{"formula": "aqueous [Au(C3H4N2)(OH)(H2O)2]²⁺", "case": "square planar, singlet, ligand bound by 1 ring N, protonated at ring N; ligand, in any protonation state: pyrazole", "xc": "B3LYP-D4/C-PCM with no outer waters", "highest harmonic vibrational frequency [cm^-1]": 3734}
{"formula": "amorphous In-Ga-Zn-O (In:Ga:Zn = 4:1:1)", "case": "O atom (neighbours Ga at 1.96 Å (which has 4 O), Zn at 2.01 Å (4 O), In at 2.05 Å (4 O); 1.81 Å from the defect) at an O vacancy (charge +2; the missing O was bonded to 3 In and 1 Ga; nearest metals Ga at 1.6 Å, In at 2.1 Å, In at 2.5 Å, In at 2.8 Å and In at 3.3 Å)", "xc": "r2SCAN with half a core hole", "remark": "such values missed their lab check; a learned potential made the glass", "O K-edge XAS onset shift vs. the same atom in the defect-free structure [eV]": -0.45, "E_centroid(with defect) − E_centroid(without defect) for the same atom's O K-edge absorption [eV]": -0.52}
{"formula": "a-InGaO (In:Ga = 1:2)", "case": "In atom (with a share of the trapped electrons; neighbours O at 2.07, 2.08, 2.11 and 2.19 Å; nearest metal In at 3.15 Å; 3.18 Å from the defect) at interstitial H (charge -1; as a hydroxyl; nearest metals In at 2.4 Å, In at 2.7 Å, In at 2.7 Å, In at 2.8 Å and In at 3.0 Å)", "xc": "LAK on r2SCAN geometries", "remark": "such values missed their lab check, which had only other elements; a learned potential made the glass; it may ionize in a larger cell; metals trap two of the electrons, and in HSE06 such forms are almost never as stable as charge +1; includes a lasting rearrangement of the glass", "¹¹⁵In nuclear quadrupole coupling constant (C_Q) [MHz]": -220, "asymmetry parameter η of the electric field gradient tensor": 0.46}
{"formula": "Ir substituting for Al at the coincidence interface of IrAl(110) with Ta-terminated WC-type TaN(0001)", "case": "one antisite atom per 1.14 nm², matched at 9:16 surface cells, rotated by 5.9°, TaN strained by -0.4% and -4.2%", "xc": "r2SCAN", "remark": "not checked against measurements; an idealized interface, with no sites tried inside the TaN", "minimum segregation energy over all sites, relative to a substitutional site in bulk IrAl (negative if bound) [eV]": -2.52}
{"formula": "amorphous HfO2 on amorphous SiO2", "case": "Hf atom (bonded to 6 O at 1.95 to 2.59 Å; 4.6 Å from the defect's centre; 1.7 Å into the amorphous HfO2 from the interface) at interstitial H (charge +1; 1.7 Å into the amorphous SiO2 from the interface) in a stack", "xc": "HSE06", "remark": "one small model of the interface", "ground-state Hf partial charge from intrinsic atomic orbitals [e]": 1.61}
{"formula": "gaseous Zr(OMe)3(SMe)", "case": "name: (methanethiolato)trimethoxozirconium", "xc": "B2GP-PLYP-D3(BJ)//ωB97X-D3(BJ)", "remark": "not checked against measurements", "IE_v [eV]": 8.31, "IE_ad [eV]": 7.82}
{"formula": "bare Ru(0001)", "case": "(cyclopentadienyl)tris(dimethylamido)hafnium adsorbed on a full inhibitor layer of diethyl sulfide (bound by Et2S → C2H5S* + C2H5*; 2.5 per nm²), 1.57 nm² cell", "xc": "r2SCAN+rVV10", "remark": "not checked against measurements", "molecular adsorption energy, E(surface + molecule) − E(surface) − E(molecule) [eV]": -0.90}
{"formula": "Si (silicon)", "sg": "Fd-3m, No. 227", "case": "interstitial helium at an intrinsic stacking fault on the (111) plane, q = 0, with respect to the lowest-energy site in the bulk", "xc": "PBEsol on rescaled r2SCAN geometries (VASP)", "remark": "not checked against measurements", "site energy ΔE for 6-fold Si coordination, 1.6 Å from the central plane of the planar defect [eV]": -0.296}
{"formula": "polar orthorhombic HfO₂ (space group 29) with cation-site In at 18.8% and compensating O vacancies on 4.69% of the O sublattice", "case": "stress-free, single Hf₂₆In₆O₆₁ special quasirandom structure, collective polarization reversal through the Pbcm intermediate with oxygen crossing the cation planes", "xc": "r2SCAN", "remark": "not checked against measurements", "ferroelectric switching barrier [meV per formula unit]": 190.4, "total energy change on polarization reversal with the dopant configuration frozen [meV per formula unit]": -1.2, "spontaneous polarization Ps (half the switched charge along c) [μC/cm²]": 71.3}
{"formula": "clean copper (111) surface", "case": "reaction AlEt3 → AlEt2* + Et* (AlEt3 = triethylaluminium), in-plane cell area 0.88 nm²", "xc": "rev-vdW-DF2//r2SCAN+rVV10", "remark": "not checked against measurements", "final-state energy with products adsorbed, relative to reactants at infinite separation [eV]": -0.97}
{"formula": "gaseous NbMe", "case": "name: methylniobium", "xc": "B2GP-PLYP-D3(BJ)//ωB97X-D3(BJ)", "remark": "not checked against measurements", "IE_v [eV]": 6.73, "IE_ad [eV]": 6.63}
{"formula": "gaseous InH2(OEt)", "case": "name: ethoxodihydridoindium", "xc": "r2SCAN-D4//ωB97X-D3(BJ)", "remark": "not checked against measurements", "IE_v [eV]": 9.28, "IE_ad [eV]": 8.43, "electron affinity (vertical) [eV]": 0.27, "EA (adiabatic) [eV]": 0.83, "anion vertical detachment energy [eV]": 1.60}
{"formula": "decomposition of the HF adsorbate to F and H adatoms on mixed Al/Rh-terminated RhAl(110)", "xc": "optB88-vdW//rev-vdW-DF2", "remark": "not checked against measurements", "ΔE of reaction with adsorbates at infinite separation [eV]": -1.14}
{"formula": "InP (indium phosphide)", "sg": "F-43m, No. 216", "case": "pure shear stress on the (001) plane in the [110] direction", "xc": "RPBE", "remark": "the same calculation in r2SCAN missed its lab check", "theoretical strength in shear τth (first local maximum of the Cauchy stress) [GPa]": 8.19}
{"formula": "aqueous-phase [Ce(H₃SiO₄)(H₂O)₇]3+", "case": "square antiprismatic, singlet, ligand bound by 1 O, protonated at O ×3; ligand, in any protonation state: silicate", "xc": "ωB97M-V/SMD//B3LYP-D4 with no outer waters", "ε_HOMO [eV]": -11.948, "E(LUMO) (may correspond to a diffuse state) [eV]": -2.755, "continuum-model energy of solvation [kJ mol⁻¹]": -1829.8, "μ about the COM [D]": 15.42}
{"formula": "amorphous phase of Al₂SiO₅", "case": "one H2O molecule, at the bottleneck of one simulation cell, within a ring of 3 Al, 4 Si and 7 O, centered 1.45 Å from the nearest atom of the unperturbed glass, shortest contact H···O 1.71 Å", "xc": "r2SCAN on r2SCAN+rVV10 geometries", "remark": "not checked against measurements; a learned potential made the glass; for the intact gas, which may also react with the glass", "bottleneck energy of the easiest permeation path through the glass, relative to the permeant in vacuum [eV]": 1.29, "Ea for diffusion (highest transition state on the easiest route through the glass vs. the most stable site) [eV]": 2.09}